At the PBEsol ΔSCF on r²SCAN geometries level, a defect pair of scandium replacing hafnium and titanium replacing hafnium in HfZrO₄ (HZO) (space group Pc, No. 7) (polar orthorhombic phase, Hf and Zr in alternate (001) planes, charge -1, atom: O with 1 Ti at 1.83 Å, 1 Zr at 2.23 Å and 1 Sc at 2.27 Å, 1.8 Å from the defect) (remark: such values missed their lab check) shows a core-level O 1s binding-energy shift (relative to the same site in the perfect crystal) of -0.21 eV and a core-level O 1s binding-energy shift (relative to the mean over O's sites in the perfect crystal) of -0.44 eV.

According to r²SCAN+rVV10, SiMe3(NHSiMe3) adsorbed on θ-TaN(0001), with a full layer of NH in the places of the next N (coverage 1.12 per nm², intact) (remark: an idealized termination) has a deformation energy of the surface of 0.02 eV, a deformation energy of the adsorbate of 0.08 eV, an interaction energy of the deformed adsorbate and surface of -0.84 eV and a nonlocal dispersion term of the adsorption energy of -0.64 eV.

According to DFT (r2SCAN), a Ga atom (bonded to 4 O; 2.46 Å from the defect) at an O vacancy with two H 2.7 and 4.2 Å away (charge +2; as one H on metal and a hydroxyl; the missing O was bonded to 3 Ga; the metals nearest to the vacant site are Ga at 2.0 Å, Ga at 2.1 Å, Ga at 2.4 Å, Ga at 2.8 Å and Ga at 3.4 Å) in non-crystalline Ga-Zn oxide of metal composition Ga:Zn = 5:1 (remark: such values missed their lab check; a learned potential made the glass; the sign means little, as η is near 1) has a quadrupole coupling C_Q of ⁷¹Ga of -17.0 MHz and a field-gradient asymmetry η of 0.97.

According to ωB97X-D3(BJ), the product complex of the gas-phase protolysis Rh(C2H4)2Cp + CH3CH2OH → Rh(CH3CH2O)(C2H4)2 + CpH (calculated as a singlet) has an entropy at 298 K and 1 bar relative to the separated reactants of -183.4 J/(mol K) and a total Hirshfeld charge on the first reactant's atoms of 0.25 e.